Calculated properties

indium zinc oxide (amorphous, 1 In per 1 Zn), O atom (of those within 4 Å) whose 1s level changes most at an O vacancy holding two H (charge 0); r2SCAN (remark: such values missed their lab check; a learned potential made the glass; some sites include a lasting rearrangement of the glass); mean abs(C_Q) of ¹⁷O over 4 sites: 2.51 MHz; minimum magnitude of the ¹⁷O quadrupolar coupling constant C_Q over 4 sites: 1.86 MHz; ¹⁷O C_Q magnitude (max of 4 sites): 3.84 MHz; 1σ dispersion in the magnitude of C_Q (e²qQ/h) for ¹⁷O over 4 sites: 0.91 MHz
In-Ga-Zn oxide (amorphous, 1:3:2 metal atomic ratio), O atom (of those within 4 Å) whose 1s level changes most at an O vacancy (charge +2); LAK on r2SCAN geometries (remark: such values missed their lab check; a learned potential made the glass; some sites include a lasting rearrangement of the glass); mean abs(C_Q) of ¹⁷O over 19 sites: 4.06 MHz; minimum magnitude of the ¹⁷O quadrupolar coupling constant C_Q over 19 sites: 1.88 MHz; ¹⁷O C_Q magnitude (max of 19 sites): 5.93 MHz; 1σ dispersion in the magnitude of C_Q (e²qQ/h) for ¹⁷O over 19 sites: 1.18 MHz; average absolute ¹⁷O quadrupole coupling constant C_Q for the 5 sites where O is bonded to 2 Ga and 1 Zn: 4.33 MHz; size of the quadrupole coupling C_Q of ¹⁷O (mean over the 3 sites where it's bonded to 3 Ga): 4.69 MHz
indium gallium oxide (amorphous, 1 In per 5 Ga), O atom (of those within 4 Å) whose 1s level changes most at interstitial H (charge -1); LAK on r2SCAN geometries (remark: such values missed their lab check; a learned potential made the glass; some sites include a lasting rearrangement of the glass; most sites probably have a lower form); mean abs(C_Q) of ¹⁷O over 8 sites: 4.77 MHz; minimum magnitude of the ¹⁷O quadrupolar coupling constant C_Q over 8 sites: 2.18 MHz; ¹⁷O C_Q magnitude (max of 8 sites): 6.26 MHz; 1σ dispersion in the magnitude of C_Q (e²qQ/h) for ¹⁷O over 8 sites: 1.19 MHz; size of the quadrupole coupling C_Q of ¹⁷O (mean over the 4 sites where it's bonded to 3 Ga): 5.29 MHz; average absolute ¹⁷O quadrupole coupling constant C_Q for the 3 sites where O is bonded to 1 In and 2 Ga: 4.93 MHz
indium zinc oxide (amorphous, 1 In per 5 Zn), O atom (of those within 4 Å) whose 1s level changes most at interstitial H (charge -1); r2SCAN (remark: such values missed their lab check; a learned potential made the glass; most sites probably have a lower form); mean abs(C_Q) of ¹⁷O over 8 sites: 2.96 MHz; minimum magnitude of the ¹⁷O quadrupolar coupling constant C_Q over 8 sites: 1.90 MHz; ¹⁷O C_Q magnitude (max of 8 sites): 5.50 MHz; 1σ dispersion in the magnitude of C_Q (e²qQ/h) for ¹⁷O over 8 sites: 1.16 MHz
InGaZnO4 in a low-density amorphous state at 4.75 g/cm³, hydroxyl's O at interstitial H (charge -1; with two electrons trapped on metals); LAK on r2SCAN geometries (remark: such values missed their lab check; a learned potential made the glass; some sites may ionize in a larger cell; some sites include a lasting rearrangement of the glass; most sites are probably less stable than at charge +1); mean abs(C_Q) of ¹⁷O over 32 sites: 6.23 MHz; minimum magnitude of the ¹⁷O quadrupolar coupling constant C_Q over 32 sites: 4.38 MHz; ¹⁷O C_Q magnitude (max of 32 sites): 7.91 MHz; 1σ dispersion in the magnitude of C_Q (e²qQ/h) for ¹⁷O over 32 sites: 0.85 MHz; average absolute ¹⁷O quadrupole coupling constant C_Q for the 4 sites where O is bonded to 2 In and 1 Zn: 6.68 MHz; average absolute ¹⁷O quadrupole coupling constant C_Q for the 6 sites where O is bonded to 1 In and 1 Ga: 6.06 MHz
In-Ga-Zn oxide (amorphous, 1:3:6 metal atomic ratio), O atom (of those within 4 Å) whose 1s level changes most at an O vacancy holding one H (charge -1; with two electrons trapped on metals); HSE06 on r2SCAN geometries (remark: such values missed their lab check; a learned potential made the glass; some sites may ionize in a larger cell; some sites aren't minima in HSE06; some sites include a lasting rearrangement of the glass; most sites are probably less stable than at charge +1); mean abs(C_Q) of ¹⁷O over 12 sites: 3.35 MHz; minimum magnitude of the ¹⁷O quadrupolar coupling constant C_Q over 12 sites: 1.10 MHz; ¹⁷O C_Q magnitude (max of 12 sites): 5.68 MHz; 1σ dispersion in the magnitude of C_Q (e²qQ/h) for ¹⁷O over 12 sites: 1.67 MHz
indium zinc oxide (amorphous, 5 In per 1 Zn), hydroxyl's O at interstitial H (charge -1; with two electrons trapped on metals); r2SCAN (remark: such values missed their lab check; a learned potential made the glass; most sites may ionize in a larger cell; most sites include a lasting rearrangement of the glass; most sites are probably less stable than at charge +1); mean abs(C_Q) of ¹⁷O over 8 sites: 4.49 MHz; minimum magnitude of the ¹⁷O quadrupolar coupling constant C_Q over 8 sites: 1.96 MHz; ¹⁷O C_Q magnitude (max of 8 sites): 6.64 MHz; 1σ dispersion in the magnitude of C_Q (e²qQ/h) for ¹⁷O over 8 sites: 1.47 MHz
amorphous Ga2O3, O atom (of those within 4 Å) whose 1s level changes most at an O vacancy (charge 0); LAK on r2SCAN geometries (remark: such values missed their lab check; a learned potential made the glass; some sites include a lasting rearrangement of the glass); mean abs(C_Q) of ¹⁷O over 17 sites: 5.05 MHz; minimum magnitude of the ¹⁷O quadrupolar coupling constant C_Q over 17 sites: 3.27 MHz; ¹⁷O C_Q magnitude (max of 17 sites): 6.92 MHz; 1σ dispersion in the magnitude of C_Q (e²qQ/h) for ¹⁷O over 17 sites: 0.96 MHz; size of the quadrupole coupling C_Q of ¹⁷O (mean over the 12 sites where it's bonded to 3 Ga): 5.52 MHz; size of the quadrupole coupling C_Q of ¹⁷O (mean over the 3 sites where it's bonded to 4 Ga): 3.54 MHz
In-Ga-Zn oxide (amorphous, 4:1:1 metal atomic ratio), hydroxyl's O at interstitial H (charge +1); HSE06 on r2SCAN geometries (remark: such values missed their lab check; a learned potential made the glass; some sites aren't minima in HSE06; some sites include a lasting rearrangement of the glass); mean abs(C_Q) of ¹⁷O over 16 sites: 4.76 MHz; minimum magnitude of the ¹⁷O quadrupolar coupling constant C_Q over 16 sites: 2.89 MHz; ¹⁷O C_Q magnitude (max of 16 sites): 6.11 MHz; 1σ dispersion in the magnitude of C_Q (e²qQ/h) for ¹⁷O over 16 sites: 0.90 MHz; size of the quadrupole coupling C_Q of ¹⁷O (mean over the 3 sites where it's bonded to 2 In): 4.98 MHz; average absolute ¹⁷O quadrupole coupling constant C_Q for the 5 sites where O is bonded to 2 In and 1 Zn: 4.43 MHz
indium gallium oxide (amorphous, 1 In per 1 Ga), O atom (of those within 4 Å) whose 1s level changes most at an O vacancy (charge +2); LAK on r2SCAN geometries (remark: such values missed their lab check; a learned potential made the glass; some sites include a lasting rearrangement of the glass); mean abs(C_Q) of ¹⁷O over 16 sites: 3.88 MHz; minimum magnitude of the ¹⁷O quadrupolar coupling constant C_Q over 16 sites: 1.76 MHz; ¹⁷O C_Q magnitude (max of 16 sites): 5.95 MHz; 1σ dispersion in the magnitude of C_Q (e²qQ/h) for ¹⁷O over 16 sites: 1.29 MHz; average absolute ¹⁷O quadrupole coupling constant C_Q for the 4 sites where O is bonded to 2 In and 1 Ga: 4.52 MHz; average absolute ¹⁷O quadrupole coupling constant C_Q for the 6 sites where O is bonded to 1 In and 2 Ga: 4.18 MHz
amorphous In-Ga-Zn oxide (In:Ga:Zn = 2:1:1), O atom (of those within 4 Å) whose 1s level changes most at an O vacancy (charge +2); r2SCAN (remark: such values missed their lab check; a learned potential made the glass; some sites aren't minima in HSE06; some sites include a lasting rearrangement of the glass); average absolute ¹⁷O quadrupole coupling constant C_Q for the 3 sites where O is bonded to 2 In and 2 Zn: 2.89 MHz; size of the quadrupole coupling C_Q of ¹⁷O (mean over the 5 sites where it's bonded to 1 In, 1 Ga and 1 Zn): 4.45 MHz
gallium zinc oxide (amorphous, 1 Ga per 5 Zn), hydroxyl's O at interstitial H (charge -1; with two electrons trapped on metals); LAK on r2SCAN geometries (remark: such values missed their lab check; a learned potential made the glass; some sites may ionize in a larger cell; most sites include a lasting rearrangement of the glass; most sites are probably less stable than at charge +1); mean abs(C_Q) of ¹⁷O over 8 sites: 5.52 MHz; minimum magnitude of the ¹⁷O quadrupolar coupling constant C_Q over 8 sites: 4.63 MHz; ¹⁷O C_Q magnitude (max of 8 sites): 7.03 MHz; 1σ dispersion in the magnitude of C_Q (e²qQ/h) for ¹⁷O over 8 sites: 0.75 MHz
amorphous In-Ga-Zn oxide (In:Ga:Zn = 3:2:1), O atom (of those within 4 Å) whose 1s level changes most at an O vacancy (charge 0); r2SCAN (remark: such values missed their lab check; a learned potential made the glass; some sites may ionize in a larger cell; some sites aren't minima in HSE06); mean abs(C_Q) of ¹⁷O over 8 sites: 4.11 MHz; minimum magnitude of the ¹⁷O quadrupolar coupling constant C_Q over 8 sites: 2.19 MHz; ¹⁷O C_Q magnitude (max of 8 sites): 5.84 MHz; 1σ dispersion in the magnitude of C_Q (e²qQ/h) for ¹⁷O over 8 sites: 1.54 MHz
amorphous In-Ga-Zn oxide (In:Ga:Zn = 1:1:2), hydroxyl's O at an O vacancy holding two H (charge +2); LAK on r2SCAN geometries (remark: such values missed their lab check; a learned potential made the glass; some sites include a lasting rearrangement of the glass); mean abs(C_Q) of ¹⁷O over 5 sites: 5.42 MHz; minimum magnitude of the ¹⁷O quadrupolar coupling constant C_Q over 5 sites: 4.22 MHz; ¹⁷O C_Q magnitude (max of 5 sites): 6.57 MHz; 1σ dispersion in the magnitude of C_Q (e²qQ/h) for ¹⁷O over 5 sites: 0.87 MHz
In-Ga-Zn oxide (amorphous, 1:4:1 metal atomic ratio), hydroxyl's O at interstitial H (charge +1); LAK on r2SCAN geometries (remark: such values missed their lab check; a learned potential made the glass; some sites include a lasting rearrangement of the glass); mean abs(C_Q) of ¹⁷O over 8 sites: 6.18 MHz; minimum magnitude of the ¹⁷O quadrupolar coupling constant C_Q over 8 sites: 4.39 MHz; ¹⁷O C_Q magnitude (max of 8 sites): 7.24 MHz; 1σ dispersion in the magnitude of C_Q (e²qQ/h) for ¹⁷O over 8 sites: 0.91 MHz
In-Ga-Zn oxide (amorphous, 5:1:3 metal atomic ratio), O atom (of those within 4 Å) whose 1s level changes most at an O vacancy (charge +2); LAK on r2SCAN geometries (remark: such values missed their lab check; a learned potential made the glass; some sites aren't minima in HSE06; some sites include a lasting rearrangement of the glass); mean abs(C_Q) of ¹⁷O over 16 sites: 3.03 MHz; minimum magnitude of the ¹⁷O quadrupolar coupling constant C_Q over 16 sites: 1.64 MHz; ¹⁷O C_Q magnitude (max of 16 sites): 5.42 MHz; 1σ dispersion in the magnitude of C_Q (e²qQ/h) for ¹⁷O over 16 sites: 1.38 MHz; average absolute ¹⁷O quadrupole coupling constant C_Q for the 3 sites where O is bonded to 2 In and 2 Zn: 2.20 MHz; average absolute ¹⁷O quadrupole coupling constant C_Q for the 4 sites where O is bonded to 3 In and 1 Zn: 2.05 MHz